Computed values

| formula | space group | method | mean interband ε2 from 800 to 2500 nm |
|---|---|---|---|
| PdSiTe4 | Cmc21, #36 | r2SCAN+rVV10 | 29 |
| NbTa2Si6 | C222, #21 | DFT (r2SCAN) | 15 |